Simulation summary

Ag1 Ba1 Lu1 S3 (Cmcm, No. 63), -0.5% biaxial strain in the (001) plane; HSE; calculated band gap: 2.53 eV
Cr2 Pd1 Se6 (P-31m, No. 162), at 2 GPa; GGA-PBEsol; unit cell dimension a: 6.075 Å; unit cell dimension c: 5.242 Å; theoretical density: 6.780 g/cm^3; mean NN distance: 2.452 Å; average distance from the Se site to its 3 nearest neighbors: 2.469 Å
Au1 In8 Sc2 (P4/mmm, No. 123); GGA-PBEsol (remark: without LO-TO splitting); maximum zone-center phonon frequency (no LO-TO splitting): 178 cm-1
Br1 Ga2 I1 (C2/m, No. 12); GW (G0W0 from PBEsol); calculated band gap: 1.17 eV
Ir4 Mn1 Sc1 (F-43m, No. 216); r2SCAN+rVV10 (remark: not the ground state); magnetization M: 0.87 Bohr magnetons per atom
Al1 Co2 Ta1 (Fm-3m, No. 225), +1% biaxial strain in the (001) plane; EAM (force field); average volume per atom: 13.7 Å^3/atom
Be1 Cd3 Te4 (I-42m, No. 121); r²SCAN; calculated band gap: 1.65 eV
Ge1 Mn1 O2 (Cmc21, No. 36), -2% biaxial strain in the (010) plane; HSE; calculated minimum direct band gap: 2.752 eV; maximum local spin moment: 4.460 μB
Ba2 O2 Se2 Sn1 (P21/m, No. 11); r²SCAN; E_form: -2.05 eV atom⁻¹
CdHgZn2S4 (Ama2); LDA (remark: doubtful: it includes the strain energy of another functional's geometry); energy difference ΔE with respect to the I-4 ordered configuration: 16.28 meV/atom
Hf1 Po1 (P63/mmc, No. 194); GGA-PBEsol; wavenumber of the lowest-lying optical phonon at the Brillouin zone centre (negative if imaginary): 75.73 cm-1
Mn2Au5Si (Pbam); PET-OMat-S (machine-learned potential); GH: 25.33 GPa; Young's modulus E in the Hill approximation: 70.62 GPa; Poisson's ratio from the Hill-averaged bulk and shear moduli: 0.394; speed of sound (longitudinal, polycrystalline): 3.234 km s⁻¹; transverse sound velocity vt of the polycrystalline aggregate: 1.352 km s⁻¹; θD from the mean sound velocity: 177.7 K